{"compound": "Nb_5 cluster on α-cristobalite SiO₂(101) functionalized with F at 4.9 per nm²", "system": "most favorable stacked or standing-up configuration", "method": "r²SCAN+rVV10", "minimum intra-cluster Nb-Nb bond length [Å]": 2.36, "shortest interatomic distance to O in the surface [Å]": 2.27, "cluster charge by Bader (QTAIM) partitioning [e]": 1.30, "Hirshfeld-partitioned net spin moment on the supported cluster [μ_B]": 1.0, "adhesion energy from a single-point free-cluster reference at the supported geometry (positive if bound) [eV]": 2.53}
{"compound": "θ-Al₂O₃", "system": "magnesium at the aluminum position, charge 0, spin 1/2, on the Al site with 6 O at a mean 1.93 Å, about C1 symmetry, nucleus: O with 2 Al at 1.72 to 1.73 Å and 1 Mg at 1.96 Å, 2.85 Å from the atom with the most spin", "method": "DD-PBE0 on HSE06 geometries", "remark": "HSE06, which gave the structure, may spread the hole too far", "¹⁷O isotropic hyperfine coupling constant [MHz]": -5.26, "¹⁷O anisotropic HFCC A_aniso (A∥ = A_iso + 2A_aniso) [MHz]": -4.48, "quadrupolar coupling constant χ of oxygen-17 [MHz]": 3.14, "Voronoi spin population of the atom [electrons]": 0.023}
{"compound": "single Si vacancy in the near-interface region of Si₂N₂O on (001)-oriented Si", "system": "0.9 Å into the Si from interface 2, at a site bonded to 1 N + 1 O + 2 Si, Fermi level at the VBM of Si, against Si", "method": "HISS", "remark": "one site in one model; the carrier is trapped on other atoms nearby; not checked against measurements", "formation energy, charge state -1 [eV]": 4.05}
{"compound": "atomic H adsorbate on Al-terminated RuAl(100) with a preadsorbed H density of 13.6 per nm²", "system": "cell cross-section 1.61 nm^2", "method": "r²SCAN+rVV10//rev-vdW-DF2", "remark": "the same calculation in rev-vdW-DF2 missed its lab check on clean surfaces; the clean surface's cell may differ in width", "coverage-induced change in adsorption energy from the clean surface (positive if weaker) [eV]": -0.08}
{"compound": "Sc adatom on free-standing 1L 1H-MoSe₂ with one top-face Se atom exchanged for O", "system": "at its most stable site", "method": "r²SCAN+rVV10", "shortest Sc-Mo distance [Å]": 2.67}
{"compound": "H_i near the Al₂O₃/Al₀.₂₅Ga₀.₇₅N(0001) interface", "system": "a-Al₂O₃/Al₀.₂₅Ga₀.₇₅N(000-1) (N face) interface 2, 2.1 Å into the a-Al₂O₃, 1 O bonded at q = +1, 2 Al bonded at q = -1", "method": "DFT-HSE06", "remark": "one site in one model; its depth differs with its charge; this method missed its lab check", "defect effective U parameter centered on charge state 0 [eV]": -3.08}
{"compound": "Si₂Ti", "space_group": "Cmcm", "system": "gallium at the silicon position, most favorable crystallographically distinct site, rich conditions limited only by the pure elements or spontaneous vacancies, no other intermetallics or compounds included", "method": "PBEsol on r²SCAN geometries", "remark": "not checked against measurements", "dissolution energy of Ga from bulk Ga (Ti-rich) [eV]": -0.87, "dissolution energy of Ga from bulk Ga (Si-rich) [eV]": 0.14}
{"compound": "amorphous oxide with a metal composition of In:Ga:Zn = 2:3:1", "system": "In atom (bonded to 5 O; 3.22 Å from the defect) at interstitial H (charge +1; as a hydroxyl; nearest metals Ga at 2.3 Å, Ga at 2.6 Å, In at 2.6 Å, In at 3.0 Å and Ga at 3.0 Å)", "method": "HSE06 on r²SCAN geometries", "remark": "such values missed their lab check, which had only other elements; a learned potential made the glass", "quadrupole coupling constant C_Q of ¹¹⁵In [MHz]": 176}
{"compound": "H adsorbed at the Ni termination of δ-Ni₂Si(100) (b < a < c axis convention) in the presence of 5.7 pre-adsorbed Cl per nm²", "system": "cell cross-section 1.05 nm^2", "method": "rev-vdW-DF2", "Bader net charge Q_ads [e]": -0.19, "ΔΦ (after minus before adsorption) [eV]": -0.05, "wavenumber of the stiffest harmonic adsorbate mode [cm-1]": 1341}
{"compound": "bilayer of boron phosphide on MoSSe (S-Mo-Se from the bottom) with its upper layer shifted 5/6 of the cell's long diagonal from AbA Ac stacking", "system": "sites lettered from the bottom, anions in capitals, strained to a common lattice, AbA Ba is at 1/3", "method": "r²SCAN+rVV10", "remark": "not checked against measurements", "energy relative to AbA Ba stacking [meV per unit cell]": 7.72, "interlayer distance between facing atomic planes [Å]": 3.693, "ΔV (top vacuum − bottom vacuum) [mV]": 860.8}
{"compound": "the aqueous cleavage of the Cd-S bond of Cd(OH)(H2O)2-SH (a cluster model of CdS) by water", "system": "3 further explicit waters, in pure water, hydrolysis", "method": "ωB97M-V/SMD//B3LYP-D4", "remark": "this method missed its lab check; the change with temperature is unreliable; the metal has fewer neighbors than in many solids, so may react far more easily than its film; the metal may hold too few waters; ωB97M-V's barriers on metals are below measured ones", "Gibbs energy of activation at 80 °C taken as the largest increase from the reactants or any preceding minimum [kJ/mol]": 69.4, "log10 of the per-bond transition state theory rate in s⁻¹ at 80 °C in pure H2O": 2.6, "Gibbs energy of activation at 160 °C taken as the largest increase from the reactants or any preceding minimum [kJ/mol]": 85.0, "log10 of the per-bond transition state theory rate in s⁻¹ at 160 °C in pure H2O": 2.7}
{"compound": "CH₃CH₂O adsorbed on the MeCp-precovered Ir(111) surface (1.9 MeCp/nm²)", "system": "cell cross-section 1.61 nm^2", "method": "RPBE//rev-vdW-DF2", "remark": "the same calculation in rev-vdW-DF2 missed its lab check on clean surfaces", "ΔE_form with CH₄, H₂O and H₂ gases as the energy reference [eV]": 2.73}